Formula; Space group; Theory; Formation energy [eV per atom]
hexagonal Sc4SbGaN2; P-6m2; r2SCAN; -1.39